DFT results

Within r2SCAN ΔSCF, substitutional tellurium on the arsenic site (Te_As) in zinc-blende gallium arsenide (charge +1, atom: As with 4 Ga at 2.43 to 2.46 Å, 4.1 Å from the defect) (remark: such values missed their lab check; one k-point can split like atoms by about 0.3 eV) is found to have an E_B(As 3d) − E_B(As 3d, perfect crystal) of 0.27 eV, an As 3d initial-state CLS vs. defect-free bulk of 0.27 eV and a core-hole screening component of the arsenic 3d XPS chemical shift vs. the defect-free crystal of 0.00 eV.